Experiment gives RuP4 (r, CdP4 type, P21/c) a band gap of 0.38 eV (powder, 300 to 500 K, thermal gap, twice the resistivity activation energy, resistivity vs temperature). At the DD-RSH-CAM level, RuP4 (C2221) shows a calculated band gap of 1.36 eV.
At the PBEsol level, GeSi5C6 (Pmm2) shows a calculated band gap of 1.19 eV.
In experiments on unstrained SiC (2H, P63mc), the band gap is 3.2 eV. According to SOGGA11-X, 2H-carborundum (P63mc) (+0.5% axial strain in the [11-20] direction) has a calculated band gap of 5.06 eV.
At the HSE06 level, LiVO2 (P63/mmc) (constrained to the LiNbO2 lattice) shows a calculated band gap of 0.75 eV.
According to WC, LiTaOsPb (F-43m) has a calculated band gap of 0.67 eV.
As measured, unstrained GaTe (monoclinic, C2/m) has a band gap of 1.7 eV. At the HSE06+D3(BJ) level, GaTe (gallium monotelluride) (R-3m) (-0.75% axial strain in the [11-20] direction) shows a calculated band gap of 0.51 eV.
According to evGW0@r2SCAN, LiAgGa2S4 (I-42m) ((001) biaxial strain, ε = +1.2%) has a calculated band gap of 2.94 eV.
According to HSE06, La2AlNiO6 (C2/m) has a calculated band gap of 2.22 eV.
At the mBJ level, Rb2CdF2I2 (I4/mmm) ((001) biaxial strain, ε = -0.5%) shows a calculated band gap of 4.21 eV.
At the HSE06 level, CdGePSb (I212121) (constrained to the CdGePAs lattice) shows a calculated band gap of 0.93 eV.
According to r²SCAN, Sr3Sc2O5S (P4/mmm) ((001) biaxial strain, ε = +0.75%) has a calculated band gap of 4.02 eV.
According to SCAN, AlNbO4 (aluminum orthoniobate) (Cmmm) (-1.5% axial strain in the [100] direction) has a calculated band gap of 1.90 eV.
According to HLE17, MgSnO2 (I4mm) ((100) biaxial strain, ε = +0.5%) has a calculated band gap of 2.79 eV.
At the HSE06 level, Ca3AlGa2Si2TaO14 (C2) shows a calculated band gap of 6.05 eV.
According to LDA, Ba2Cd2Cu4ZnHg (C222) has a calculated band gap of 0.00 eV.
According to PBE0, Sn4GeTe5 (R-3m) has a calculated band gap of 0.68 eV.